Simulation summary

compound & symmetry & case & method & result \\
\hline
orthorhombic TiSc₂N₃ & Immm, No. 71 & in the unit cell of Sc₂ZrN₃ & BEEF-vdW & near-Fermi-level density of states (DOS, window half-width ≈ 0.2 eV) 0.304 states/eV per atom \\
rhombohedral GaNiPdBa & R3m, No. 160 & - & r2SCAN+rVV10 & near-Fermi-level density of states (DOS, window half-width ≈ 0.2 eV) 0.497 states/eV per atom; mean Fermi velocity ⟨v_F⟩ 4.484 10⁵ m/s \\
monoclinic SnAgCuBaGe & C2, No. 5 & in the unit cell of BaAuAgSnGe & HSEsol & near-Fermi-level density of states (DOS, window half-width ≈ 0.2 eV) 0.318 states/eV per atom \\
tetragonal In₂La₄CaSrN₂ & I4/mmm, No. 139 & +2.4% strain applied along the [110] axis & r2SCAN+SOC & near-Fermi-level density of states (DOS, window half-width ≈ 0.2 eV) 0.383 states/eV per atom; E_strain 4.646 meV per atom; stress along the uniaxial loading direction (positive for tension) 2.285 GPa \\
orthorhombic Sn₃CuO₄ & Amm2, No. 38 & - & r2SCAN & near-Fermi-level density of states (DOS, window half-width ≈ 0.2 eV) 0.240 states/eV per atom \\
Ru2GeSn & P4/mmm & - & LDA & near-Fermi-level density of states (DOS, window half-width ≈ 0.2 eV) 0.224 states/eV per atom; mean Fermi velocity ⟨v_F⟩ 6.078 10⁵ m/s \\
NaCl-type scandium monosulphide & - & -0.75% strain applied along the [001] axis & rev-vdW-DF2 & near-Fermi-level density of states (DOS, window half-width ≈ 0.2 eV) 0.512 states/eV per atom; mean Fermi velocity ⟨v_F⟩ 7.453 10⁵ m/s; E_strain 0.807 meV per atom; stress along the uniaxial loading direction (positive for tension) -2.106 GPa \\
Y5Zn & P4/mmm & - & PBEsol & near-Fermi-level density of states (DOS, window half-width ≈ 0.2 eV) 1.304 states/eV per atom; VRH shear modulus G 27.91 GPa; Hill-averaged Young's modulus 69.65 GPa; c11 82.28 GPa; c12 24.93 GPa; c13 33.03 GPa \\